Calculated properties

Crystal  System  Theory  Remark  net growth per cycle of molybdenum at a deposition temperature of 200 °C [atoms/nm²]
MoI4/B2H6 thermal ALD process for Mo on Mo(110)  doses: 10 Pa for 2 s then 100 Pa for 10 s, with 5 s purges  a mean-field microkinetic model on RPBE//rev-vdW-DF2 (worse than guessing on published processes)  this model missed its lab check; unlimited, CVD-like growth from an endless supply of gas, with solid MoB2 favoured  2.5